r2SCAN+rVV10 gives HfTi3Si4 [P21/m] (+1.5% biaxial strain in the (001) plane) a density of states N(E) averaged over approximately EF ± 0.4 eV of 0.376 states/eV per atom. PBEsol predicts that monoclinic RuCo2PtSi8 [P2/m] has a density of states N(E) averaged over approximately EF ± 0.4 eV of 0.347 states/eV per atom. WC gives orthorhombic Pt10GaAlP2 [Pmmm] (uniaxial strain ε = +1.5% along [100]) a density of states N(E) averaged over approximately EF ± 0.4 eV of 0.203 states/eV per atom. PBE predicts that rhombohedral RuPdSi4 [R-3m] has a density of states N(E) averaged over approximately EF ± 0.4 eV of 0.347 states/eV per atom. revTPSS gives Ta2NbCN2 [Cm] a density of states N(E) averaged over approximately EF ± 0.4 eV of 0.232 states/eV per atom. r2SCAN predicts that orthorhombic CaTi2O4 [Cmcm] has a density of states N(E) averaged over approximately EF ± 0.4 eV of 0.395 states/eV per atom. PBE predicts that trigonal GeSi2C2Sn [P3m1] (uniaxial strain ε = -0.8% along [11-20]) has a density of states N(E) averaged over approximately EF ± 0.4 eV of 0.126 states/eV per atom. rev-vdW-DF2 gives rhombohedral Hf2Si4C5 [R-3m] (cell parameters taken from Ta2Si4C5) a density of states N(E) averaged over approximately EF ± 0.4 eV of 0.189 states/eV per atom. r2SCAN predicts that cubic niobium diarsenide [Pa-3] has a density of states N(E) averaged over approximately EF ± 0.4 eV of 1.101 states/eV per atom. PBE predicts that orthorhombic CaZnCo2Al8 [Cmmm] has a density of states N(E) averaged over approximately EF ± 0.4 eV of 0.292 states/eV per atom. SCAN gives hexagonal TiCo6Ge6 [P6/mmm] a density of states N(E) averaged over approximately EF ± 0.4 eV of 0.588 states/eV per atom. r2SCAN gives orthorhombic HfTa2NbO8 [Imm2] a density of states N(E) averaged over approximately EF ± 0.4 eV of 0.286 states/eV per atom. PBEsol gives rhombohedral WNb2Mo3Co7 [R3m] a density of states N(E) averaged over approximately EF ± 0.4 eV of 1.175 states/eV per atom, a spin polarisation in the vicinity of the Fermi level of -5.93 % and a highest spin magnetic moment among all atomic sites of 0.978 μ_B. PBEsol gives orthorhombic lanthanum titanium trioxide (+1.5% equibiaxial strain in (001), other strain components zero) (remark: doubtful: the average over energy may be far from the value at the Fermi level itself, and can even change the other way) a density of states N(E) averaged over approximately EF ± 0.4 eV of 0.451 states/eV per atom. GFN1-xTB (tight binding) gives orthorhombic NbMo3S8 [Pmm2] (sheared by +4.5% between the [100] and [001] axes) (remark: doubtful: it relaxed to a cell whose proportions differ from the given one's by over 8%) a density of states N(E) averaged over approximately EF ± 0.4 eV of 0.313 states/eV per atom, a strain-induced change in total energy of 5.548 meV/atom and a shear stress τ of 2.283 GPa. PBEsol gives monoclinic W3MoS2Te6 [Pm] (+2% equibiaxial strain in (001), other strain components zero) a density of states N(E) averaged over approximately EF ± 0.4 eV of 0.334 states/eV per atom. PBE+D3(BJ) predicts that monoclinic MoReS2Te2 [Pm] (remark: doubtful: the average over energy may be far from the value at the Fermi level itself, and can even change the other way) has a density of states N(E) averaged over approximately EF ± 0.4 eV of 0.222 states/eV per atom. PBE gives trigonal In3NAsSb [P3m1] (at 1.5 GPa) a density of states N(E) averaged over approximately EF ± 0.4 eV of 0.147 states/eV per atom. PBE+D3(BJ) gives monoclinic Hf2SSe2Te [Cm] (uniaxial strain ε = -2.4% along [001]) a density of states N(E) averaged over approximately EF ± 0.4 eV of 0.160 states/eV per atom, a strain-induced change in total energy of 4.746 meV/atom and a uniaxial stress (tension positive) of -2.378 GPa. PBEsol gives hexagonal TaNb4VN6 [P-6] (uniaxial strain ε = +2% along [1-100]) a density of states N(E) averaged over approximately EF ± 0.4 eV of 0.217 states/eV per atom, a strain-induced change in total energy of 5.270 meV/atom and a uniaxial stress (tension positive) of 7.872 GPa. r2SCAN gives orthorhombic Fe3NiB2 [Cmcm] (+2% equibiaxial strain in (001), other strain components zero) a density of states N(E) averaged over approximately EF ± 0.4 eV of 0.494 states/eV per atom, a spin polarisation in the vicinity of the Fermi level of -43.63 %, a highest spin magnetic moment among all atomic sites of 2.615 μ_B, a strain-induced change in total energy of 12.04 meV/atom and an average in-plane stress (tensile positive) of 10.12 GPa. PBE gives AuCu3Sn4 [P-6m2] (+1.8% shear strain between [1-100] and [0001]) a density of states N(E) averaged over approximately EF ± 0.4 eV of 0.337 states/eV per atom. LDA predicts that cubic tantalum(IV) sulfide [Pa-3] has a density of states N(E) averaged over approximately EF ± 0.4 eV of 0.812 states/eV per atom and an E − E_2H of 428.0 meV/atom. PBE predicts that trigonal In2Ga3AuAs6 [P3m1] has a density of states N(E) averaged over approximately EF ± 0.4 eV of 0.255 states/eV per atom.